Computed values

## cubic VMn in Pm-3m, double counting: fixed, kelvin: 600
PBEsol+DMFT at 600 K with a fixed double counting results
magnetic ions' share of the states at the poorer edge of the gap by DMFT, taken as 0 if there is no gap or a wide band sets it: 0.0 %
mean lasting moment of the Mn atoms by DMFT: 0.2 μB

## hexagonal Co3Si in P63/mmc, double counting: fixed, kelvin: 600
PBEsol+DMFT at 600 K with a fixed double counting results
magnetic ions' share of the states at the poorer edge of the gap by DMFT, taken as 0 if there is no gap or a wide band sets it: 0.0 %
mean lasting moment of the Co atoms by DMFT: 0.4 μB

## rhombohedral AlCrO3 in R32, double counting: following, kelvin: 600
PBEsol+DMFT at 600 K results
magnetic ions' share of the states at the poorer edge of the gap by DMFT, taken as 0 if there is no gap or a wide band sets it: 81 %

## β-CrPO4 in Cmcm, double counting: following, kelvin: 600
PBEsol+DMFT at 600 K results
magnetic ions' share of the states at the poorer edge of the gap by DMFT, taken as 0 if there is no gap or a wide band sets it: 78 %